1. ZrTiPd₂Cu₂In₂ (P4̄m2): DFT (r2SCAN) plasma frequency 3.48 eV, rms Fermi velocity 4.25 ×10⁵ m/s, resistivity times mean free path 18.3 ×10⁻¹⁶ Ω m², lowest plasma frequency 3.40 eV, highest plasma frequency 3.52 eV, resistivity times mean free path along best axis 17.8 ×10⁻¹⁶ Ω m²
2. Hf₂Zr₃NbN₆ (C2/m): DFT (r2SCAN) formation energy -1.8 eV per atom
3. C₁₆H₁₇NO₄ (P2₁): r2SCAN+rVV10 energy above hull 190 meV/atom, cohesive energy 4.96 eV/atom, density 1.40 g/cm³
4. Mg₂ZnO₃ (P3̄m1): DFT (r2SCAN) hole mass (in the ab plane) 2.1 m_e, hole mass (along c) 6.0 m_e